When MoNiAl2 [Fm-3m, #225] (+3% biaxial strain parallel to (001)) is calculated with HSE03 (remark: doubtful), the energy relative to the unstrained cell is 19.65 meV/atom.
When SrCuTeF [P4/nmm, #129] (+1.2% strain applied along the [100] axis) is calculated with r2SCAN+SOC, the energy relative to the unstrained cell is 0.797 meV/atom and the uniaxial stress, positive in tension is 1.024 GPa.
We ran PBEsol on Ca2PF [Pmmn, #59] (+2% biaxial strain parallel to (001)) and found that its energy relative to the unstrained cell is 5.463 meV/atom and its mean in-plane stress, positive in tension is 2.040 GPa.
We ran r2SCAN on AgCuGa2Te3S [Cm, #8] (+3% biaxial strain parallel to (001)) and found that its energy relative to the unstrained cell is 8.890 meV/atom and its mean in-plane stress, positive in tension is 1.732 GPa.